rSCAN predicts that a (110)-oriented zincblende SiC surface (H-passivated thin film, t = 9.2 Å) (remark: doubtful: it includes the strain energy of another functional's geometry) has a surface energy referenced to the bulk and molecular H2 of -0.089 J/m2.